A random alloy of Co21Ga0.5Cr1.5B6 (space group Fm-3m) was studied in r²SCAN, where its mean nearest neighbour distances (Co–Ga) equals 2.38 Å and its mean nearest neighbour distances (Co–Cr) equals 2.35 Å.

Within r2SCAN+U, a random alloy of GdV0.25Ga0.75O3 (space group Pnma) is found to have a mean nearest neighbour distances (V–O) of 2.01 Å and a mean nearest neighbour distances (Ga–O) of 1.99 Å.

Within r²SCAN, a random alloy of CuBSSe (space group I-42d) is found to have a mean nearest neighbour distances (B–S) of 1.96 Å and a mean nearest neighbour distances (B–Se) of 2.08 Å.

A random alloy of Bi0.5Ca1.5Ru2O7 (space group No. 227) was studied in r²SCAN, where its mean nearest neighbour distances (Ca–O) equals 2.21 Å and its mean nearest neighbour distances (Bi–O) equals 2.21 Å.

A random alloy of Ni0.75Mg1.25V2O7 (space group P21/c) was studied in r2SCAN+U, where its mean nearest neighbour distances (Ni–O) equals 2.06 Å and its mean nearest neighbour distances (Mg–O) equals 2.08 Å.

Within r²SCAN, a random alloy of GdGa0.5Al0.5O3 (space group No. 62) is found to have a mean nearest neighbour distances (Al–O) of 1.92 Å and a mean nearest neighbour distances (Ga–O) of 1.98 Å.

Within r²SCAN, a random alloy of Zr2NiPAs (space group No. 194) is found to have a mean nearest neighbour distances (Zr–P) of 2.62 Å, a mean nearest neighbour distances (Zr–As) of 2.69 Å, a mean nearest neighbour distances (Ni–P) of 2.17 Å and a mean nearest neighbour distances (Ni–As) of 2.26 Å.

Within r²SCAN, a random alloy of Sc0.25Bi0.75VO4 (space group I41/amd) is found to have a mean nearest neighbour distances (Sc–O) of 2.29 Å and a mean nearest neighbour distances (Bi–O) of 2.44 Å.